Computed values

Task: estimate the ωB97X-D3(BJ) result for gaseous ZrCl4(NHMe2) (name: tetrachloro(dimethylamine)zirconium).
Answer: Hirshfeld charge q(Zr) 0.56 e, minimum Hirshfeld charge on a single Cl atom -0.21 e, maximum Hirshfeld partial charge among the Cl atoms -0.20 e and Hirshfeld charge on the dimethylamine ligand 0.23 e

Q: What does RPBE on rescaled r2SCAN geometries give for a free-standing 1.75 nm thick (100) film of CoSi (P213) (32 atomic layers, both faces Co/Si-terminated and cut 1.32 Å above the next Co/Si layer) (remark: not checked against measurements)?
A: The energy per atom relative to the bulk crystal at 0 K is 0.180 eV atom⁻¹ and the excess energy per unit nominal surface area at 0 K is 2.32 J m⁻².